When Fr<sub>2</sub>SbF<sub>8</sub> (No. 12) is calculated with DFT-r2SCAN, the spacing between the uppermost valence band and the next one of like spin is 0.08 eV and the energy offset to the valence-band maximum of the other spin channel is 0.31 eV. When CeBr2F (R3m) is calculated with r²SCAN+rVV10, the spacing between the uppermost valence band and the next one of like spin is 1.80 eV and the energy offset to the valence-band maximum of the other spin channel is 1.85 eV. We ran r²SCAN+rVV10 on CoY<sub>5</sub>Te<sub>4</sub> (No. 87) and found that its spacing between the uppermost valence band and the next one of like spin is 0.15 eV. We ran DFT-r2SCAN on YBiRu2O7 (Imma) and found that its spacing between the uppermost valence band and the next one of like spin is 0.00 eV.